{"compound": "(11-20) 2H-SiC surface", "system": "H-passivated thin film, t = 9.2 Å", "method": "HSE06@PBE", "ionization potential (IP) [eV]": 5.70}
{"compound": "Sc3Al2N5", "space_group": "C2/m", "system": "(100) surface, 13.9 Å film", "method": "r2SCAN", "ionization potential (IP) [eV]": 4.63}
{"compound": "(11-20) Y3In2N5 surface", "space_group": "R-3m, no. 166", "system": "3.4-Å-thick slab", "method": "r2SCAN", "ionization potential (IP) [eV]": 3.62}
{"compound": "(11-20) SnGe2S3 surface", "space_group": "P3m1, no. 156", "system": "7.7-Å-thick slab", "method": "LDA", "ionization potential (IP) [eV]": 5.09}
{"compound": "(110) YSc3InN5 surface", "space_group": "I4mm, no. 107", "system": "6.9-Å-thick slab", "method": "PBEsol", "ionization potential (IP) [eV]": 3.58}
{"compound": "CdI2", "system": "sheet", "method": "HSE06", "ionization potential (IP) [eV]": 7.10}
{"compound": "(001) rock-salt LuN surface", "system": "14.3-Å-thick slab", "method": "r2SCAN", "ionization potential (IP) [eV]": 3.50}
{"compound": "(010) MgZn2O3 surface", "space_group": "Imm2, no. 44", "system": "9.7-Å-thick slab", "method": "HSE06@PBE", "ionization potential (IP) [eV]": 7.66}